{"compound": "Ta2Nb2CN", "space_group": "Imm2", "method": "r2SCAN meta-GGA", "density [g/cm^3]": 11.50, "average nearest-neighbor distance ⟨d_NN⟩ [angstrom]": 2.103, "a [angstrom]": 4.400, "b [angstrom]": 4.406, "cell length c [angstrom]": 8.548, "mean Nb-site bond distance (CN = 3) [angstrom]": 2.174}
{"compound": "Ta4CoP", "space_group": "I422", "method": "DFT (PBEsol)", "single-crystal elastic constant C33 [GPa]": 430.4, "single-crystal elastic constant C44 [GPa]": 139.6, "free-carrier plasma energy averaged over all directions [eV]": 1.671, "ħω_p,ab [eV]": 1.687, "intraband plasma energy for polarisation parallel to the c axis [eV]": 1.639, "orientationally averaged ρλ figure of merit [10⁻¹⁶ Ω m²]": 48.97}
{"compound": "Sr2As2O2TeSe2", "space_group": "C2/m", "method": "r2SCAN meta-GGA", "remark": "doubtful", "mean electronic dielectric constant ε_∞": 12.59, "zero-frequency electronic refractive index (directional average)": 3.548}
{"compound": "α-tin(II) sulfide", "system": "P = 2 GPa", "method": "r2SCAN+rVV10", "calculated E_gap [eV]": 0.8, "lab value": "SnS (Pnma) at ambient pressure: band gap 1.1 eV"}
{"compound": "SrPdF6", "space_group": "R-3", "method": "r2SCAN meta-GGA", "remark": "doubtful", "electron effective mass m* [m₀]": 3.44}
{"compound": "Ti2CSb", "space_group": "P63/mmc", "method": "r2SCAN meta-GGA", "formation energy [eV/atom]": -0.8}
{"compound": "In3AlAs2Sb2", "space_group": "Pmm2", "system": "uniaxial strain ∥ [010]: +3%", "method": "HSE06 hybrid DFT", "calculated minimum direct band gap [eV]": 0.245}
{"compound": "InAlP2", "space_group": "I-42d", "system": "biaxially strained by +1.5% in the (001) plane", "method": "PET-OMat-S (machine-learned potential)", "frequency of the lowest Γ-point optical mode (negative values denote imaginary frequencies) [cm^-1]": 83.05}
{"compound": "HgZn5S6", "space_group": "C222", "method": "r2SCAN meta-GGA", "frequency of the lowest Γ-point optical mode (negative values denote imaginary frequencies) [cm^-1]": 45.97, "Tr(κ_L)/3 at 300 K [W/m·K]": 5.070, "average κ_L at 300 K (isotopically pure) [W/m·K]": 5.209}
{"compound": "Mg3Nb2", "space_group": "R-3m", "method": "HSE06 hybrid DFT", "frequency of the lowest Γ-point optical mode (negative values denote imaginary frequencies) [cm^-1]": -88.76}
{"compound": "EuMg2Au", "space_group": "Cmcm", "method": "HSE06 hybrid DFT", "remark": "without LO-TO splitting", "highest-frequency Γ mode without LO–TO splitting [cm^-1]": 227}
{"compound": "HgMg3Te3Se", "space_group": "Pm", "method": "DFT-LDA", "formation energy [eV/atom]": -0.7}